First-principles data

r2SCAN+rVV10//rev-vdW-DF2 gives CFCO(ads) → CF(ads) + CO(ads) on Ru(0001) (remark: the same calculation in rev-vdW-DF2 missed its lab check) a forward activation barrier from the adsorbed reactant of 0.30 eV.
rev-vdW-DF2 gives the loss of one H atom from adsorbed CH₃C(CH₃)N to the Mo(111) surface, leaving CH₃C(CH₂)N* and H* (remark: this method missed its lab check) a forward activation barrier from the adsorbed reactant of 0.44 eV.